Simulation summary

According to r2SCAN+rVV10, the added Ni atom (originally bonded to 4 Cl) carrying 1 acac (the surface has 1 Cl fewer) on NiCl2(10-14) slab with one more NiCl2 unit (surface area of 1.44 nm² per cell) has an atomic charge of Ni from Bader analysis of 1.20 e, a sum of the Bader charges of the ligands of -0.56 e, an outward displacement Δz of the nickel atom of 0.63 Å, a shortest Ni–surface bond length of 2.24 Å and a remaining back-bond count of the Ni atom to the surface of 2.